{"formula": "gas-phase reaction In(OAc) → In + OAc", "xc": "PBE0-D3(BJ)", "length of the In-O bond to the dissociating ligand before dissociation [angstrom]": 2.318, "summed Wiberg-Mayer bond order to the departing ligand": 0.69, "q_Bader(leaving ligand) in the reactant [e]": -0.76, "vertical electronic dissociation energy (unrelaxed fragments) [kJ/mol]": 444}
{"formula": "gas-phase reaction In(dmap) → In + dmap", "case": "dmap: 1-dimethylamino-2-propoxo", "xc": "PBE0-D3(BJ)", "length of the In-O bond to the dissociating ligand before dissociation [angstrom]": 2.074, "length of the In-N bond to the dissociating ligand before dissociation [angstrom]": 2.583, "summed Wiberg-Mayer bond order to the departing ligand": 0.99, "q_Bader(leaving ligand) in the reactant [e]": -0.67, "vertical electronic dissociation energy (unrelaxed fragments) [kJ/mol]": 405}
{"formula": "the gas-phase reaction InMe2(dmae) → InMe2 + dmae", "case": "dmae: 2-dimethylaminoethoxo", "xc": "PBE0-D3(BJ)", "length of the In-O bond to the dissociating ligand before dissociation [angstrom]": 2.065, "length of the In-N bond to the dissociating ligand before dissociation [angstrom]": 2.390, "summed Wiberg-Mayer bond order to the departing ligand": 0.92, "q_Bader(leaving ligand) in the reactant [e]": -0.62, "vertical electronic dissociation energy (unrelaxed fragments) [kJ/mol]": 415}
{"formula": "the gas-phase reaction In(OSiMe3)3 → In(OSiMe3)2 + OSiMe3", "xc": "PBE0-D3(BJ)", "length of the In-O bond to the dissociating ligand before dissociation [angstrom]": 1.961, "summed Wiberg-Mayer bond order to the departing ligand": 0.78, "relaxed bond stiffness (inverse compliance) of the bond being cleaved [N/m]": 312, "q_Bader(leaving ligand) in the reactant [e]": -0.63, "vertical electronic dissociation energy (unrelaxed fragments) [kJ/mol]": 369}
{"formula": "the gas-phase reaction In(OMe)3 → In(OMe)2 + OMe", "xc": "PBE0-D3(BJ)", "length of the In-O bond to the dissociating ligand before dissociation [angstrom]": 1.973, "summed Wiberg-Mayer bond order to the departing ligand": 0.78, "relaxed bond stiffness (inverse compliance) of the bond being cleaved [N/m]": 299, "q_Bader(leaving ligand) in the reactant [e]": -0.61, "vertical electronic dissociation energy (unrelaxed fragments) [kJ/mol]": 281}
{"formula": "gas-phase reaction InCl2(hfac) → InCl2 + hfac", "case": "hfac: hexafluoroacetylacetonato", "xc": "PBE0-D3(BJ)", "length of the In-O bond to the dissociating ligand before dissociation [angstrom]": 2.125, "summed Wiberg-Mayer bond order to the departing ligand": 0.82, "q_Bader(leaving ligand) in the reactant [e]": -0.68, "vertical electronic dissociation energy (unrelaxed fragments) [kJ/mol]": 404}